Computed values

When a parallel bilayer of PtSe2 midway between AbC AbC and AbC BcA stacking (stacking written from the bottom layer up, anion sites capitalized) is calculated with HSE06-D3(BJ) on r²SCAN+rVV10 geometries (remark: not checked against measurements; sensitive to the layer spacing, which this method didn't relax), the energy relative to AbC AbC stacking is 82.91 meV per unit cell.
We ran r²SCAN+rVV10 on a parallel bilayer of SnSe2 on HfSe2 with its upper layer shifted 1/6 of the cell's long diagonal from AbC CaB stacking (sites lettered from the bottom, anions in capitals, strained to a common lattice, AbC AbC is at 1/3) (remark: not checked against measurements) and found that its energy relative to AbC AbC stacking is 50.35 meV per unit cell, its interlayer spacing between the facing atomic planes is 3.511 Å and its electrostatic potential step (vacuum above minus below) is 39.5 mV.
When a parallel bilayer of SnS2 on HfS2 in AbC BcA stacking (sites lettered from the bottom, anions in capitals, strained to a common lattice) is calculated with r²SCAN+rVV10 (remark: not checked against measurements), the energy relative to AbC AbC stacking is 11.06 meV per unit cell, the interlayer spacing between the facing atomic planes is 3.128 Å, the electrostatic potential step (vacuum above minus below) is -47.5 mV, the interlayer shear mode of rigid layers is 13.8 cm-1, the interlayer breathing mode of rigid layers is 31.3 cm-1 and the electron transfer from the lower layer to the upper is 1.40 ×10¹² cm⁻².
We ran r²SCAN+rVV10 on a parallel bilayer of PtSe2 on ZrS2 with its upper layer shifted 7/12 of the cell's long diagonal from AbC CaB stacking (sites lettered from the bottom, anions in capitals, strained to a common lattice, AbC AbC is at 1/3) (remark: not checked against measurements) and found that its energy relative to AbC AbC stacking is 22.02 meV per unit cell, its interlayer spacing between the facing atomic planes is 3.173 Å and its electrostatic potential step (vacuum above minus below) is 61.7 mV.
We ran r²SCAN+rVV10 on a parallel bilayer of HfSe2 in AbC CaB stacking (stacking written from the bottom layer up, anion sites capitalized) (remark: not checked against measurements) and found that its energy relative to AbC AbC stacking is 81.68 meV per unit cell and its interlayer spacing between the facing atomic planes is 3.737 Å.
We ran LDA on a parallel bilayer of PtSe2 on SnS2 midway between AbC AbC and AbC BcA stacking (sites labeled bottom to top, uppercase for anions and lowercase for cations, strained to the same lattice parameter) (remark: not checked against measurements) and found that its energy relative to AbC AbC stacking is 32.71 meV per unit cell, its interlayer spacing between the facing atomic planes is 2.866 Å and its electrostatic potential step (vacuum above minus below) is 17.5 mV.